Calculated properties

The reaction Si-O + H2O → Si-OH + H-O of one molecule with one Si-O bond in porous organosilicate glass (SiCOH) with two methyl groups to three Si (modelled as Si27C18O45H54) (at one 1.63 Å bond picked as typical, with the attacked Si bonded to 3 O and 1 C, and the leaving O to 2 Si at an angle of 134° to the bond, at the transition state) was studied in r²SCAN+rVV10 (remark: the glass is a bond-switching model), where its q_Bader(attacked Si) equals 3.14 e, its Bader charge on the leaving O atom equals -1.56 e, its Bader charge q of the O from the incoming molecule equals -1.39 e and its q_Bader(transferred H) equals 0.68 e. Within r²SCAN+rVV10, the reaction Si-C + H2 → Si-H + H-C of one molecule with one Si-C bond in SiOCN glass (H atomic fraction 11%, model stoichiometry Si40O40N18C10H14) (at one 1.98 Å bond picked for a low product, with the attacked Si bonded to 3 O and 1 C, and the leaving C to 2 H and 2 Si at angles of 101°, 102° and 140° to the bond, in the product) (remark: the glass is a bond-switching model) is found to have a q_Bader(attacked Si) of 3.11 e, a Bader charge on the leaving C atom of -0.73 e, a q_Bader(attacking H of the molecule) of -0.65 e and a q_Bader(transferred H) of 0.04 e. Within r²SCAN+rVV10, the reaction Si-N + H2 → Si-H + H-N of one molecule with one Si-N bond in SiBCN glass (H atomic fraction 8%, model stoichiometry Si28B24N54C8H10) (at one 1.75 Å bond picked as typical, with the attacked Si bonded to 4 N, and the leaving N to 1 B and 2 Si at angles of 109° and 129° to the bond, with the molecule beside it, before it reacts) (remark: the glass is a bond-switching model) is found to have a q_Bader(attacked Si) of 3.08 e, a Bader charge on the leaving N atom of -2.28 e, a q_Bader(attacking H of the molecule) of 0.00 e and a q_Bader(transferred H) of 0.00 e. The reaction Si-O + H2 → Si-H + H-O of one molecule with one Si-O bond in methylated silica glass (SiCOH) with equal numbers of methyl groups and Si atoms (simulation cell Si22C22O33H66) (in the product state for one 1.64 Å bond selected for its low-energy transition state, attacked Si coordinated to 2 O and 2 C, leaving O to 2 Si at 137° to that bond) was studied in r²SCAN+rVV10 (remark: the glass is a bond-switching model), where its q_Bader(attacked Si) equals 2.88 e, its Bader charge on the leaving O atom equals -1.48 e, its q_Bader(attacking H of the molecule) equals -0.66 e and its q_Bader(transferred H) equals 0.65 e. Within r²SCAN+rVV10, the reaction Si-O + H2O → Si-OH + H-O of one molecule with one Si-O bond in organosilicate glass (SiCOH) with CH2 as a quarter of its bridges (modelled as Si32C16O48H32) (at one 1.63 Å bond picked for a low transition state, with the attacked Si bonded to 4 O, and the leaving O to 2 Si at an angle of 134° to the bond, in the product) (remark: the glass is a bond-switching model) is found to have a q_Bader(attacked Si) of 3.25 e, a Bader charge on the leaving O atom of -1.52 e, a Bader charge q of the O from the incoming molecule of -1.45 e and a q_Bader(transferred H) of 0.69 e. Within r²SCAN+rVV10, the reaction Si-C + H2O → Si-OH + H-C of one molecule with one Si-C bond in hydrogenated amorphous silicon carbonitride (a-SiCN:H, 39 at.% H, Si36N22C28H54 cell) (at one 1.92 Å bond picked for a low transition state, with the attacked Si bonded to 2 N and 2 C, and the leaving C to 1 H and 3 Si at angles of 93°, 102° and 146° to the bond, before the molecule comes) (remark: the glass is a bond-switching model) is found to have a q_Bader(attacked Si) of 2.87 e and a Bader charge on the leaving C atom of -2.11 e. The reaction Si-O + NH3 → Si-NH2 + H-O of one molecule with one Si-O bond in amorphous SiO2 (at one 1.63 Å bond picked for a low transition state, with the attacked Si bonded to 4 O, and the leaving O to 2 Si at an angle of 143° to the bond, at the transition state) was studied in r²SCAN+rVV10 (remark: a learned potential made the glass), where its q_Bader(attacked Si) equals 3.23 e, its Bader charge on the leaving O atom equals -1.52 e, its Bader charge q of the N from the incoming molecule equals -1.52 e and its q_Bader(transferred H) equals 0.57 e. The reaction Si-Si + H2 → Si-H + H-Si of one molecule with one Si-Si bond in hydrogenated amorphous silicon, with 10% H (modelled as H12Si108) (at one 2.36 Å bond picked as typical, with the attacked Si bonded to 4 Si, and the leaving Si to 4 Si at angles of 88°, 102° and 111° to the bond, with the molecule beside it, before it reacts) was studied in r²SCAN+rVV10 (remark: a learned potential made the glass), where its q_Bader(attacked Si) equals -0.01 e, its Bader charge on the leaving Si atom equals 0.04 e, its q_Bader(attacking H of the molecule) equals -0.01 e and its q_Bader(transferred H) equals -0.06 e. The reaction Si-CH3 + H2O → Si-OH + CH4 of one molecule with one Si-CH3 bond in amorphous hydrogenated silicon carbide (a-SiC:H) containing 42 at.% hydrogen (Si40C44H60 model) (at one 1.85 Å bond picked for a low transition state, with the attacked Si bonded to 4 C, and the leaving C to 3 H and 1 Si at angles of 105°, 111° and 116° to the bond, at the transition state) was studied in r²SCAN+rVV10 (remark: the glass is a bond-switching model), where its q_Bader(attacked Si) equals 2.79 e, its Bader charge on the leaving C atom equals -0.58 e, its Bader charge q of the O from the incoming molecule equals -1.32 e and its q_Bader(transferred H) equals 0.43 e. Within r²SCAN+rVV10, the reaction Si-H + NH3 → Si-NH2 + H2 of one molecule with one Si-H bond in hydrogenated amorphous silicon carbonitride (a-SiCN:H, 21 at.% H, Si46N32C26H28 cell) (at one 1.49 Å bond picked for a low transition state, with the attacked Si bonded to 1 H and 3 C, and the leaving H to 1 Si, in the product) (remark: the glass is a bond-switching model) is found to have a q_Bader(attacked Si) of 2.86 e and a Bader charge q of the N from the incoming molecule of -1.67 e. Within r²SCAN+rVV10, the reaction Si-O + HF → Si-F + H-O of one molecule with one Si-O bond in phosphosilicate glass (P/Si molar ratio 0.125, simulated as Si32P4O74) (pre-reaction complex at a representative 1.62 Å Si–O bond, attacked Si coordinated by 4 O, leaving O by 2 Si at 148° to that bond) (remark: the glass is a bond-switching model) is found to have a q_Bader(attacked Si) of 3.28 e, a Bader charge on the leaving O atom of -1.64 e, a Bader charge q of the F from the incoming molecule of -0.80 e and a q_Bader(transferred H) of 0.76 e. Within r²SCAN+rVV10, the reaction Si-O + H2O → Si-OH + H-O of one molecule with one Si-O bond in amorphous SiO2 network averaging 1/6 OH group per Si atom (model stoichiometry Si36O75H6) (pre-reaction complex at a representative 1.62 Å Si–O bond, attacked Si coordinated by 4 O, leaving O by 2 Si at 142° to that bond) (remark: the glass is a bond-switching model) is found to have a q_Bader(attacked Si) of 3.25 e, a Bader charge on the leaving O atom of -1.64 e, a Bader charge q of the O from the incoming molecule of -1.26 e and a q_Bader(transferred H) of 0.63 e.